DFT results

Crystal; System; Theory; Mean bond length from Sr to the ligand's amine N [Å]; Mean bond length from Sr to water [Å]; Number of hydrogen bonds donated to the outer waters; Number of hydrogen bonds accepted from the outer waters
aqueous [Sr(NH2OH)(H2O)7]²⁺; "dodecahedral, singlet, ligand bound by 1 amine N, protonated at O on N; ligand, in any protonation state: hydroxylamine"; B3LYP-D4/C-PCM with 12 explicit outer waters; 2.790; 2.658; 14; 6